{"formula": "Ge", "sg": "Fd-3m", "case": "ordered alloy with In on 1 of 16 Ge sites, neutral Ge15In cell of symmetry F-43m, in shear on (111) along [11-2], other stresses relaxed", "xc": "r²SCAN", "d(Ge–Ge) (most elongated Ge–Ge bond, shear strain γ = 0%) [Å]": 2.453, "d(Ge–Ge) (most elongated Ge–Ge bond, shear strain γ = 1.4%) [Å]": 2.456, "d(Ge–Ge) (most elongated Ge–Ge bond, shear strain γ = 3.5%) [Å]": 2.461, "d(Ge–Ge) (most elongated Ge–Ge bond, shear strain γ = 7%) [Å]": 2.469, "d(Ge–Ge) (most elongated Ge–Ge bond, shear strain γ = 10.5%) [Å]": 2.479, "d(Ge–Ge) (most elongated Ge–Ge bond, shear strain γ = 14%) [Å]": 2.489}